Computed values

crystal & symmetry & functional & result \\
\hline
Cu2Lu2STe3 & C2 & r2SCAN & wavenumber of the lowest-lying optical phonon at the Brillouin zone centre (negative if imaginary) 47.66 cm-1 \\
trigonal Al₂AsGa₂N₃ & P3m1, No. 156 & r2SCAN & volume per atom 14.2 Å3/atom \\
tetragonal As₄Ga₅N & I4̄, No. 82 & PBEsol & calculated band gap Eg 0.34 eV \\
rhombohedral KSe₂Sm & R3̄m, No. 166 & HISS & calculated band gap Eg 0.00 eV \\